DFT results

| compound | symmetry | system | theory | remark | result |
|---|---|---|---|---|---|
| the reaction AlCl3I* → AlCl3* + I* on Al-terminated θ-CuAl2(001) | - | - | RPBE//rev-vdW-DF2 | - | activation energy from the adsorbed reactant 0.01 eV |
| polar orthorhombic (Pca21) Hf0.5Zr0.5O2 with Ga on 12.5% of the cation sites and compensating vacancies on 3.12% of the O sites | - | (001) film at 0% biaxial strain, one quasi-random Hf14Zr14Ga4O62 cell | r2SCAN+rVV10 | - | volume per cation 33.32 Å³; mean displacement of the anions along the polar axis from the cubic fluorite positions 0.195 Å; σin-plane, mean (+ tensile, − compressive) -0.1 GPa |
| Ru(0001) surface with a 1/4 ML p(2×2) oxygen adlayer in hcp hollow sites | - | I atom (bonded to Ti) of intact adsorbed TiI4, coverage 0.99 per nm² | PBEsol ΔSCF on r2SCAN+rVV10 geometries | not checked against measurements; partly dissociated, with a bond stretched by over 18%; at best metastable, as a reacted form is lower; a bond of the surface opens | core-level I 3d5/2 binding-energy shift (relative to I bonded to Ti in gaseous titanium tetraiodide, after adding the adsorbate-free surface's work function) -2.01 eV |
| rhombohedral barium titanate | - | point defect Clᵢ | DFT (r2SCAN) | the guest may have taken a host atom's site; this charge state isn't settled | closest chlorine–titanium distance, charge state +1 2.35 Å; closest chlorine–titanium distance, charge state -1 2.35 Å |
| beta-Ga2O3 | C2/m | Mg on Ga's site, charge 0, spin 1/2, on the Ga site with 6 O at a mean 2.00 Å, about C1 symmetry, nucleus: Ga with 4 O at 1.81 to 1.86 Å, 3.29 Å from the atom with the most spin | hybrid DFT (HSE06) | the isotropic part lacks core polarization | isotropic hyperfine parameter a(⁶⁹Ga) -5.89 MHz; dipolar hyperfine coupling T(⁶⁹Ga) (A∥ = A_iso + 2T) 0.50 MHz |
| bare Ir(111) | - | Cl atom (in Cl2Ti; bonded to Ti, and to Ir of the surface) of the adsorbed product of the step TiCl3* → TiCl2* + Cl* (earlier: TiCl4 dissociates at its bond to Cl), coverage 0.98 per nm² | RPBE ΔSCF on r2SCAN+rVV10 geometries | not checked against measurements; the product may have lower forms | Cl 2p3/2 binding energy plus the adsorbate-free surface's work function minus the 2p3/2 binding energy of Cl bonded to Ti in gaseous TiCl₄ -1.99 eV |
| a-In-Ga-O (In:Ga = 1:2) containing an O_i defect | - | at a site where it rests at charge 0 as a peroxide ion, with O bonded to Ga at 1.95 Å, In at 2.31 Å, In at 2.54 Å, and O bonded to In at 2.19 Å, In at 2.22 Å, In at 2.49 Å | DD-PBE0 | a learned potential made the glass; not checked against measurements, and a related check on crystals missed; a single hole may be bound too weakly; one site in one model | effective correlation energy U_eff 0.07 eV |
| sinoite (disilicon dinitride oxide) | - | point defect Sr_Si | DD-RSH-CAM | a charge may not be stable; the host's gap may be too wide | (4+/3+) transition level above the valence band 0.14 eV; (4+/3+) transition level below the conduction band 7.97 eV; (-/2-) double acceptor level above the valence band 4.00 eV; (-/2-) double acceptor level below the conduction band 4.11 eV |